DFT results

compound & theory & C33 [GPa] & C44 [GPa] & C66 [GPa] & experiment \\
\hline
rock-salt lead monosulfide & r2SCAN+rVV10 & 149 & 20.1 & 20.1 & C44 = 24.8 GPa (cubic) \\